{"formula": "ThV₂Si₂C", "sg": "#123", "xc": "r2SCAN", "field gradient Vzz (Th) [×10²¹ V/m²]": -31.8, "field gradient's asymmetry (Th)": 0.00, "quadrupole coupling size (Th) [MHz]": 2389, "highest NQR line (Th) [MHz]": 717, "field gradient Vzz (V) [×10²¹ V/m²]": -7.44, "field gradient's asymmetry (V)": 0.91}
{"formula": "LaTi₂Co₂", "sg": "#139", "xc": "r2SCAN", "field gradient Vzz (La) [×10²¹ V/m²]": 8.42, "field gradient's asymmetry (La)": 0.00, "quadrupole coupling size (La) [MHz]": 41.9, "highest NQR line (La) [MHz]": 8.99, "field gradient Vzz (Ti) [×10²¹ V/m²]": 5.11, "field gradient's asymmetry (Ti)": 0.00}